DFT results

O-doped GaSb (F-43m, 6.25% of Sb sites substituted, 1.1×10²¹ cm⁻³), charge-neutral periodic doping, cell fixed to the undoped r2SCAN+rVV10 lattice, dopant site symmetry 3m by r2SCAN (remark: not checked against measurements; another form is close in energy, and other methods may prefer it) => average O nearest-neighbor distance 2.367 Å, shortest O nearest-neighbor distance 2.015 Å, longest first-neighbour distance around the oxygen atom 3.424 Å, distance of O from the ideal lattice position 0.53 Å, mean radius R$_{1}$ of the replaced atom's first coordination shell in the dopant-free host 2.643 Å, calculated strain-induced band-gap shift (dopant lattice strain only) 0.201 eV
SiGe (F-43m) with O on 1.56% of the Si sites (3.7×10²⁰ cm⁻³), ordered alloy, periodic array of neutral dopants, at the undoped r2SCAN lattice, site symmetry 3m by r2SCAN (remark: not checked against measurements; another form is close in energy, and other methods may prefer it) => average O nearest-neighbor distance 2.287 Å, shortest O nearest-neighbor distance 2.047 Å, longest first-neighbour distance around the oxygen atom 3.006 Å, distance of O from the ideal lattice position 0.70 Å, mean radius R$_{1}$ of the replaced atom's first coordination shell in the dopant-free host 2.402 Å, mean Δa/a$_{0}$ (free cell) -0.163 %
diamond-structure Ge (Fd-3m) in which O replaces 0.781% of the atoms (N_O = 3.4×10²⁰ cm⁻³), periodic array of neutral dopants, at the undoped r2SCAN lattice, site symmetry mm2 by r2SCAN (remark: not checked against measurements; another form is close in energy, and other methods may prefer it) => average O nearest-neighbor distance 2.399 Å, shortest O nearest-neighbor distance 1.854 Å, longest first-neighbour distance around the oxygen atom 2.944 Å, distance of O from the ideal lattice position 0.97 Å, mean radius R$_{1}$ of the replaced atom's first coordination shell in the dopant-free host 2.458 Å, calculated strain-induced band-gap shift (dopant lattice strain only) 0.014 eV